DFT results

| formula | space group | method | result |
|---|---|---|---|
| BaPd2P4 | #139 | HSE06 | near-Fermi-level density of states (DOS, window half-width ≈ 0.2 eV) 0.159 states/eV per atom |
| Sc2SbTe | R3m | HSE06 | near-Fermi-level density of states (DOS, window half-width ≈ 0.2 eV) 0.581 states/eV per atom; Fermi-surface average of vF 3.453 10⁵ m/s |
| Ba2In6BiSb | #38 | vdW-DF2 | near-Fermi-level density of states (DOS, window half-width ≈ 0.2 eV) 0.618 states/eV per atom |
| ordered PbGe0.75Sn0.25 | #156 | LDA | near-Fermi-level density of states (DOS, window half-width ≈ 0.2 eV) 0.285 states/eV per atom; GH 18.55 GPa; polycrystalline Young's modulus (Hill) 48.77 GPa; second-order elastic constant C11 67.28 GPa; second-order elastic constant C12 34.39 GPa; second-order elastic constant C13 27.55 GPa |